First-principles data

Ge at the Σ13 (431)[-111] symmetric tilt grain boundary in bcc Mo (one solute atom per 1.01 nm²) was studied in RPBE (remark: the same calculation in r2SCAN missed its lab check), where its impurity segregation energy from substitutional solution in bulk molybdenum, energetically most favourable site (negative if bound) equals -0.63 eV.

Sn at the coincidence interface of Mo(110) with Al-terminated α-Al2O3(0001) (one solute atom per 0.77 nm², matched at 11:4 surface cells, rotated by 7.1°, Al2O3 strained by 2.4% and -3.9%) was studied in r2SCAN (remark: not checked against measurements; an idealized interface, with no sites tried inside the Al2O3; the cell's two interfaces act on each other across the thin layer), where its impurity segregation energy from substitutional solution in bulk molybdenum, energetically most favourable site (negative if bound) equals -1.25 eV.

Re at the coincidence-site interface joining Mo(001) to TiN(001) (substituting on the most compressed Mo site, one solute atom per 0.79 nm², matched at 8:9 surface cells, rotated by 45°, TiN strained by -0.7% and -0.7%) was studied in r2SCAN (remark: not checked against measurements; an idealized interface, with no sites tried inside the TiN), where its solute segregation energy, referenced to a substitutional site in bulk Mo (negative values favour segregation) equals -0.15 eV.

Within RPBE, Ti segregant at the O-terminated Mo(110)/SiO2(0001) coincidence interface (SiO2 as α-quartz) (one solute atom per 1.19 nm², matched at 17:6 surface cells, rotated by 4.7°, SiO2 strained by -0.9% and -4.3%) (remark: not checked against measurements; an idealized interface, with no sites tried inside the SiO2; the partner has distorted) is found to have an impurity segregation energy from substitutional solution in bulk molybdenum, energetically most favourable site (negative if bound) of -0.90 eV.

Within r2SCAN, Re at the Mo(110)/TaN(0001) coincidence interface with N-terminated WC-type TaN (one solute atom per 1.05 nm², matched at 15:14 surface cells, rotated by 0.4°, TaN strained by 1.4% and -0.7%) (remark: not checked against measurements; an idealized interface, with no sites tried inside the TaN) is found to have an impurity segregation energy from substitutional solution in bulk molybdenum, energetically most favourable site (negative if bound) of -0.28 eV.

Ta-segregated Mo(110)/Ru(0001) coincidence interface (substituting for Mo 1.2 Å from the interface plane, one solute atom per 1.05 nm², matched at 15:16 surface cells, rotated by 24.7°, Ru strained by 3% and 0.9%) was studied in r2SCAN (remark: not checked against measurements; an idealized interface, with no sites tried inside the Ru), where its solute segregation energy, referenced to a substitutional site in bulk Mo (negative values favour segregation) equals -0.06 eV.

Within r2SCAN, S at the coincidence interface of Mo(110) with Si-terminated 3C-SiC(111) (substituting on the most compressed Mo site, one solute atom per 0.84 nm², matched at 6:5 surface cells, rotated by 19.5°, SiC strained by 2.3% and 0.2%) (remark: not checked against measurements; an idealized interface, with no sites tried inside the SiC) is found to have a solute segregation energy, referenced to a substitutional site in bulk Mo (negative values favour segregation) of -0.80 eV.

titanium at the coincidence-lattice interface between Mo(110) and bcc Ta(110) (substituting on the most compressed Mo site, one solute atom per 0.63 nm², matched at 9:8 surface cells, rotated by 19.5°, Ta strained by 1.1% and 1.1%) was studied in r2SCAN (remark: not checked against measurements; an idealized interface, with no sites tried inside the Ta; an atom of the conductor has entered the other material), where its solute segregation energy, referenced to a substitutional site in bulk Mo (negative values favour segregation) equals 0.14 eV.